DFT results

compound & symmetry & case & method & remark & result \\
\hline
LiSr2ReO6 & I4/m & (100) surface, 5.5 Å film & MACE-MPA-0 (machine-learned potential) & - & E$_{surf}$ 0.9 J m⁻² \\
monoclinic Cd$_{3}$S$_{2}$Se & C2 & Bi-for-Se substitution (BiSe), substituted fraction x = 1/4 & GGA-PBE & doubtful: the moment doesn't fit the electron count, so bands are partly filled on this k-mesh & net magnetic moment of the simulation cell (spin only) 0.582 μB; maximum site-projected spin moment 0.128 μB \\
trigonal AlCuTi & P3m1 & (11$\bar{2}$0) slab, 5.6-Å-thick slab & rev-vdW-DF2 & doubtful: it includes the strain energy of another functional's geometry & E$_{surf}$ 1.6 J m⁻² \\
tetragonal In$_{2}$Au & P4/nmm & (100) slab, 5.3-Å-thick slab & GGA-PBE & - & mean NN distance 2.961 Å; slab thickness between the outermost nuclei 3.947 Å; minimum interatomic distance 2.825 Å \\